DFT results

Task: estimate the r²SCAN result for an O atom (bonded to 1 In, 1 Ga and 2 Zn; 3.47 Å from the defect) at interstitial H (charge +1; as a hydroxyl; nearest metals Zn at 2.4 Å, Ga at 2.5 Å, Ga at 2.6 Å, In at 2.8 Å and In at 3.0 Å) in amorphous InGaZnO4 of low density (4.75 g/cm³) (remark: such values missed their lab check; a learned potential made the glass; includes a lasting rearrangement of the glass).
Answer: NQCC C_Q for ¹⁷O -2.39 MHz and asymmetry parameter η of the electric field gradient tensor 0.18